DFT results

r2SCAN on HSE06 geometries run on hexagonal BN, nitrogen on the boron site neighboring boron on the nitrogen site, at the measured lattice, charge +1, spin 1/2, about Cs symmetry, nucleus: N with 3 B at 1.44 to 1.50 Å, 2.65 Å from the atom with the most spin (remark: in a test radical the isotropic part was over 25% off the all-electron value) finished: ¹⁴N Fermi contact hyperfine constant = 3.41 MHz, ¹⁴N anisotropic hyperfine constant b (A∥ = a + 2b) = 2.79 MHz